double perovskite CaO$_{6}$Sr$_{2}$W (P2$_{1}$/c), (011) slab / DFT-r2SCAN (remark: perhaps lowered by a distortion) / specific surface energy 1.24 J/m²
Sr2Nb2SiO7 (Pca21), interstitial H / the study of a defect (r2SCAN, against HSE06's band edges) / energy of formation of the defect with the Fermi energy at the gap centre, in the growth limit that favours it 0.15 eV
Gd8RuTa7O32 (C2) / DFT-HSE06 / calculated band-gap energy 2.73 eV
Ni$_{2}$RhTi (P4/mmm) / DFT-r2SCAN / volume 12.3 Å³/atom
SiTh (Fm$\bar{3}$m) / DFT-PBEsol / ΔH$_{f}$ -0.59 eV per atom; vs expt.: SiTh (Pnma): formation enthalpy -126 kJ/mol (298 K)
BRu$_{2}$ (P6$_{3}$/mmc), (20$\bar{2}$1) slab / DFT-r2SCAN / WF 4.91 eV
LaMoO$_{5}$ (P2$_{1}$/c) / DFT-HSE06 / calculated band-gap energy 3.73 eV
Mn2FeN3 (P63/mmc), (0001) surface / DFT-r2SCAN (remark: on (0001), O next to Mn, H to N) / r²SCAN co-adsorption energy of adjacent H$_{2}$O fragments -0.81 eV
LaReO4(CO3) (P21/c) / DFT-HSE06 / calculated band-gap energy 5.31 eV
GePt$_{6}$Rh (Cmcm) / DFT-r2SCAN / ΔH$_{f}$ -0.15 eV per atom
H$_{6}$MgS$_{14}$Sc$_{8}$Se$_{2}$ (C2) / DFT-HSE06 / calculated band-gap energy 2.77 eV
Mg2CdZnTe4 (I-4) / the study of doping limits (r2SCAN, against HSE06's band edges) / p-type doping limit relative to the valence band maximum 0.02 eV / E$_{CBM}$ − E$_{pin}$ for n-type doping 0.17 eV / higher of the two doping limits, each measured into the gap from its band edge 0.17 eV
Al$_{5}$GaO$_{9}$ (Cc), Cl interstitial (Cl$_{\mathrm{i}}$) / r2SCAN, against HSE06's band edges / donor energy level below the bottom of the conduction band 3.78 eV / ionization energy of the deepest defect level, measured from the nearer band edge 3.41 eV
Ag$_{2}$CuPSe$_{4}$ (I$\bar{4}$) / DFT-HSE06 / calculated band-gap energy 1.40 eV
CoTe$_{3}$ (P$\bar{3}$1m) / r2SCAN+rVV10 / shear modulus μ 28 GPa / elastic modulus 72 GPa
Ba$_{2}$S$_{4}$Sn (P2$_{1}$/c) / r2SCAN+rVV10 / calculated band-gap energy 2.41 eV